When a surface Hf atom (bonded to 4 O, and to O of the adsorbate; 0.8 Å below the adsorbate-free surface's top heavy atom) beside reacted iPrOH (split into C3H7O (on Hf) and H (on O)) on bare monoclinic-phase HfO₂ (001) substrate (coverage 0.95 per nm²) is calculated with r2SCAN ΔSCF on r2SCAN+rVV10 geometries (remark: its lab check passed, but had no case like this; the surface is metastable, as it has a lower form; other products may be lower; less sure for a transition metal in a compound), the Hf 4f7/2 core-level shift with respect to the substrate line is -0.36 eV, the initial-state contribution to the substrate-referenced hafnium 4f7/2 binding-energy shift is -0.60 eV and the screening component of the substrate-referenced hafnium 4f7/2 binding-energy shift is 0.24 eV. We ran HSE06-D3//r2SCAN+rVV10 on BCl₃/α-cristobalite SiO₂(101) with 4.9 Cl nm⁻² (coverage 0.61 per nm², intact) (remark: not checked against measurements) and found that its energy of adsorption, negative when adsorption is favorable is -0.36 eV.